Calculated properties

Q: What does DFT (r2SCAN) give for neutral Hf_Mg (site 2 of 2) in Zr12HfMg3 (space group P4/mmm) (32-atom cell, from the pure elements)?
A: The formation energy is 0.28 eV.

Q: What does SevenNet-l3i5+D3(BJ) (machine-learned potential) give for neutral Se_S (next to 4 Mg) in Cd3Mg3S2Se4 (space group P3m1) (36-atom cell, from the pure elements)?
A: The formation energy is 0.47 eV.

Q: What does hybrid DFT (HSE06) give for neutral Va_H (4-fold site) in Ti2Ca2BaH14 (space group I4/mmm) (38-atom cell, from the pure elements)?
A: The formation energy is 0.65 eV.

Task: estimate the DFT (r2SCAN) result for a neutral H interstitial in TaNbMoAl9 (space group Fmm2) (36-atom cell, from the pure elements).
Answer: formation energy 1.15 eV

Task: estimate the DFT (LDA) result for neutral H_i in YLiB4H16 (space group P-42m) (44-atom cell, from the pure elements) (remark: doubtful: it includes the strain energy of another functional's geometry).
Answer: formation energy 2.14 eV

Task: estimate the PET-OMat-S (machine-learned potential) result for neutral Mg_Bi in Bi2AuMg6 (space group P-62m) (27-atom cell, from the pure elements).
Answer: formation energy 1.23 eV

Q: What does DFT-PBEsol give for neutral Va_As (site 4 of 4) in ordered GaP0.125As0.5Sb0.375 (space group Cm) (32-atom cell, from the pure elements)?
A: The formation energy is 2.69 eV.

Task: estimate the PET-OMat-S (machine-learned potential) result for neutral Cu_Sc (site 1 of 4) in Cu2PdSc8 (space group C2/m) (33-atom cell, from the pure elements).
Answer: formation energy 0.22 eV